DFT results

[MACE-MPA-0 (machine-learned potential)] NiFe₃Mn₄ in No. 123: bulk modulus B = 122 GPa
[HSE12s] ZnCo₂ZrHf in No. 44: bulk modulus B = 154 GPa
[PET-OMat-S (machine-learned potential)] AlZn₃Sr in No. 107: bulk modulus B = 44 GPa
[DFT (PBEsol)] Sr₄SbBiO in No. 107: bulk modulus B = 40 GPa
[MACE-MPA-0 (machine-learned potential)] SnNi₂O₄ in No. 227 (remark: not the ground state): bulk modulus B = 173 GPa
[DFT (PBEsol)] Ti6SeO5 in P-62m: bulk modulus B = 217 GPa
[PET-MAD-S 1.6 (machine-learned potential)] ordered In₀.₂₅Ga₀.₅Al₀.₂₅Sb in No. 111: bulk modulus B = 46 GPa
[PET-OMat-S (machine-learned potential)] Zr6CN5 in R32: bulk modulus B = 207 GPa
[HSEsol] Ag2In2SeTe3 in C2: bulk modulus B = 48 GPa
[DFT (PBEsol)] BaSn2Ge2 in I4/mmm: bulk modulus B = 46 GPa
[PET-OMat-S (machine-learned potential)] Ni₄LaGe in No. 65: bulk modulus B = 128 GPa
[DFT-LDA] Ge₃C in No. 44: bulk modulus B = 96 GPa
[Stillinger-Weber (force field)] ordered HgSe₀.₈Te₀.₂ in No. 160: bulk modulus B = 49 GPa
[PET-OMat-S (machine-learned potential)] Ca4AgZn in P4/mmm: bulk modulus B = 24 GPa
[r2SCAN meta-GGA] LaMn2Sb2 in P-3m1: bulk modulus B = 59 GPa
[PET-OMAD-S (machine-learned potential)] Ga5AlAs4Bi2 in P3m1: bulk modulus B = 54 GPa
[DFT (PBEsol)] AuK₂F in No. 166: bulk modulus B = 20 GPa
[HISS] MoCaPb₂O₆ in No. 12: bulk modulus B = 102 GPa
[PET-OMat-S (machine-learned potential)] CoRuNb₂ in No. 123: bulk modulus B = 199 GPa
[SevenNet-l3i5 (machine-learned potential)] AgRh₂MgB in No. 123: bulk modulus B = 143 GPa
[EAM (force field)] Pt₅W in No. 189: bulk modulus B = 229 GPa
[DFT (PBEsol)] ordered SnS₀.₁₂₅Se₀.₇₅Te₀.₁₂₅ in No. 65: bulk modulus B = 55 GPa
[PET-OMat-S+D3(BJ) (machine-learned potential)] Ca₂SrSe₃ in No. 164: bulk modulus B = 49 GPa
[MACE-MPA-0 (machine-learned potential)] ordered In₀.₄Al₀.₆As₀.₈Sb₀.₂ in No. 8: bulk modulus B = 60 GPa